Simulation summary

Q: What does r2SCAN+rVV10 give for the ligand transfer F* + B(CH3)3 → CH3* + BF(CH3)2, which hands CH3 to a top Ga atom (originally bonded to 3 F and 2 O) on fluorinated β-Ga₂O₃(010) with 11.6 F/nm² (1.37 nm² slab cell) (remark: the surface is metastable, as it has a lower form)?
A: The C-Ga distance at the transition state (a bond that the reaction forms) is 2.06 Å, the B-F distance at the transition state (a bond that the reaction forms) is 1.59 Å, the B-C distance at the transition state (a bond that the reaction breaks) is 1.86 Å, the F-Ga distance at the transition state (a bond that the reaction breaks, shorter of two) is 1.86 Å, the F-Ga distance at the transition state (a bond that the reaction breaks, longer of two) is 2.55 Å and the lower bound on the transition state's imaginary frequency is 141 cm-1.